Calculated properties

Formula, Case, Functional, Remark, Result
acid hydrolysis of the Mo–O bond in the MoO3 cluster model MoO2(OH)-OMoO2OH by aqueous H3O⁺, hydrolysis in 1 M etchant with 3 extra explicit solvent waters, LC-ωPBE-D3(BJ)/SMD//B3LYP-D4, "this method missed its lab check; in ωB97M-V/SMD it lies below a neighboring minimum, so is no barrier from that side; probably too high, as the hydronium must stay beside the bond; includes the metal's uptake of water; the metal may hold too few waters; forms with a further bridge, which can be much lower, were left out", G(TS) − ΣG(isolated reactants) for Mo–O bond cleavage at 25 °C 55.8 kJ/mol
the aqueous cleavage of the Si-Cl bond of SiH(SiH3)2-Cl (a cluster model of silicon after a halogen's etch) by OH⁻, "3 further explicit waters, etchant at 1 mol/L, direct path with no adduct", LC-ωPBE-D3(BJ)/SMD//B3LYP-D4, "this method missed its lab check; no saddle was found, so a constrained structure stands in for it; in ωB97M-V/SMD it lies below a neighboring minimum, so is no barrier from that side", "Gibbs energy of activation Δ‡G at 25 °C referenced to the separated reactants (Si–O bond making, Si–Cl bond breaking, hydrogen transfer) 38.3 kJ/mol"
aqueous oxidation of the Si-H bond of Si(SiH3)3-H (a cluster model of silicon) by H2O2 with H3O⁺, "one-step oxidation mechanism, with 3 additional explicit waters, etchant as a preformed complex at 1 M", ωB97M-V/SMD//B3LYP-D4, "this method missed its lab check; probably too high, as this functional overestimates saddles with a long O-O bond", free energy barrier from the separated reactants at 25 °C for forming Si–O and H–O bonds and breaking Si–H and O–O bonds with transfer of 2 H 141.4 kJ/mol
Ge-H oxidation in Ge(GeH3)2(SiH3)-H (SiGe model cluster) by CH3COOOH(aq), "single-step oxidation in 1 M etchant, 3 extra water molecules treated explicitly", ωB97M-V/SMD//B3LYP-D4, "this method missed its lab check; probably too high, as this functional overestimates saddles with a long O-O bond", "Gibbs energy of activation Δ‡G at 25 °C referenced to the separated reactants (Ge–O and H–O bond making, Ge–H and O–O bond breaking) 121.0 kJ/mol"
Ge-H oxidation in GeH(SiH3)2-H (SiGe model cluster) by CH3COOOH(aq), "single-step oxidation in 1 M etchant, 3 extra water molecules treated explicitly", ωB97M-V/SMD//B3LYP-D4, "this method missed its lab check; probably too high, as this functional overestimates saddles with a long O-O bond", free energy barrier from the separated reactants at 25 °C for forming Ge–O and H–O bonds and breaking Ge–H and O–O bonds with transfer of 2 H 131.8 kJ/mol
the aqueous cleavage of the Si-F bond of Si(SiH3)3-F (a cluster model of silicon after a halogen's etch) by acid hydrolysis with H3O⁺, "3 further explicit waters, etchant at 1 mol/L, direct path with no adduct", PBE0-D3(BJ)/SMD//B3LYP-D4, "this method missed its lab check; no saddle was found, so a constrained structure stands in for it; a structure keeps a stray imaginary mode; probably too high, as the hydronium must stay beside the bond", "ΔG(TS) vs. isolated reactants at 25 °C (Si–O formation, Si–F scission, 2 H transfers) 89.3 kJ/mol"
"aqueous cleavage of the Zn-O bond of Zn(OH)(H2O)2-OZn(OH)(H2O)2 (a cluster model of an oxide of In, Ga, Zn or Sn, such as IGZO or ITO) by acid hydrolysis with H3O⁺", hydrolysis in 1 M etchant with 3 extra explicit solvent waters, ωB97M-V/C-PCM//B3LYP-D4, "this method missed its lab check; includes the metal's uptake of water; the metal may hold too few waters; forms with a further bridge, which can be much lower, were left out", "G(TS) − ΣG(isolated reactants) for Zn–O bond cleavage at 25 °C -31.8 kJ/mol; relative Gibbs energy of the post-reaction complex (25 °C, separated reactants as zero) -47.0 kJ/mol"
wet chemical oxidation of the Si-Si bond of Si(OH)3-SiH3 (Si cluster model) with aqueous Br2, "single-step oxidation in 1 M etchant, 3 extra water molecules treated explicitly", LC-ωPBE-D3(BJ)/SMD//B3LYP-D4, this method missed its lab check, "Gibbs energy of the transition state relative to the separated reactants (2 Si-Br bonds form, Si-Si breaks and Br-Br breaks, 25 °C) 94.7 kJ/mol; relative Gibbs energy of the post-reaction complex (25 °C, separated reactants as zero) -337.0 kJ/mol"
"Ge-Si bond oxidation by H2O2 + H3O⁺ (aqueous, GeH2(SiH3)-SiH3 cluster as a model for SiGe)", "one-step oxidation mechanism, with 3 additional explicit waters, etchant as a preformed complex at 1 M", ωB97M-V/C-PCM//B3LYP-D4, "this method missed its lab check; probably too high, as this functional overestimates saddles with a long O-O bond", "Gibbs energy of the transition state relative to the separated reactants (Ge-O forms, Si-O forms, Ge-Si breaks, O-O breaks and 2 H transfers, 25 °C) 139.0 kJ/mol"
the aqueous cleavage of the Ge-H bond of GeH(GeH3)2-H (a cluster model of germanium) by F⁻, "no further explicit waters, etchant at 1 mol/L, direct path with no adduct", LC-ωPBE-D3(BJ)/SMD//B3LYP-D4, "this method missed its lab check; no saddle was found, so a constrained structure stands in for it; in ωB97M-V/SMD it lies below a neighboring minimum, so is no barrier from that side; with so few waters the separated reactants lie too high, so the etchant seems too reactive", "relative free energy of the TS (Ge-F formation and Ge-H cleavage, separated reactants = 0, 25 °C) 121.9 kJ/mol"